{"formula": "Ca2PdAu3Ga4", "sg": "P-4m2", "xc": "DFT-r2SCAN", "unscreened free-electron (Drude) plasma energy [eV]": 5.17, "minimum Drude plasma frequency over polarization directions [eV]": 2.65, "lowest bulk plasmon energy [eV]": 11.46, "plasmonic figure of merit −ε′/ε″ at 633 nm": 0.98, "solar absorptivity of the opaque material [%]": 28, "visible light transmittance of a 10 nm film [%]": 31}
{"formula": "rhombohedral barium platinum indium oxide Ba2PtInO6", "sg": "R-3m", "xc": "DFT-r2SCAN", "electric field gradient V_zz at In [×10²¹ V/m²]": -1.19, "EFG asymmetry parameter η at the In site": 0.00, "absolute value of eQV_zz/h at the indium nucleus [MHz]": 22.2, "highest nuclear quadrupole resonance frequency of indium [MHz]": 3.69}
{"formula": "monoclinic strontium iron fluoride SrFe2F6", "sg": "C2/m", "xc": "r2SCAN+U", "net spin moment [μ_B/atom]": 0.89}
{"formula": "triclinic chromium titanium oxide CrTi6O12", "sg": "P-1", "xc": "r2SCAN+U shifted to the HSE06 gap", "calculated absorption onset energy minus bandgap [eV]": 0.05, "direct-transition absorption onset at α = 10 × 10⁴ cm⁻¹ [eV]": 1.65, "coefficient of direct absorption for 589 nm light [per μm]": 13, "ideal solar conversion efficiency of a 0.5 micron thick PV cell without phonon-assisted absorption [%]": 31.6}
{"formula": "tetragonal AgGaS4Si", "sg": "I-4", "xc": "DFT-r2SCAN", "average Bader charge of Ag [e]": 0.46, "average Bader charge of Ga [e]": 1.33, "average Bader charge of Si [e]": 2.68, "average Bader charge of S [e]": -1.12}
{"formula": "trigonal GeSe3Sn2", "sg": "P3m1", "xc": "r2SCAN+rVV10", "electron effective mass in the ab plane [m0]": 0.17, "effective mass of electrons along the crystallographic c axis [m0]": 0.15}
{"formula": "monoclinic B3BaLiS6", "sg": "Cc", "xc": "DFT-r2SCAN", "mean atoms-in-molecules (AIM) basin volume for Li [Å^3]": 4.0, "mean atoms-in-molecules (AIM) basin volume for Ba [Å^3]": 27.1, "mean atoms-in-molecules (AIM) basin volume for B [Å^3]": 4.5, "mean atoms-in-molecules (AIM) basin volume for S [Å^3]": 33.8}
{"formula": "monoclinic potassium strontium plutonium oxide KSrPuO4", "sg": "Cm", "xc": "DFT-r2SCAN", "cell volume per atom [Å3/atom]": 17.0}